First-principles data

| compound | symmetry | method | energy relative to the composition-weighted average of Cs2HgCl4 and Cs2ZnCl4 in their P21 forms [meV/atom] |
|---|---|---|---|
| Cs4ZnHgCl8 | Pm, monoclinic | GGA-PBEsol | 1.266 |